Calculations on tetragonal Ba4Bi3F4 (space group I4/mmm) with r2SCAN+rVV10, for the best-conducting or the mean polarisation yield a lowest plasmon energy for the electric field along the most conductive direction or averaged over directions of 2.60 eV. Calculations on trigonal CaLaSiI3 (space group P-3m1) with r2SCAN, for the best-conducting or the mean polarisation yield a lowest plasmon energy for the electric field along the most conductive direction or averaged over directions of 1.55 eV.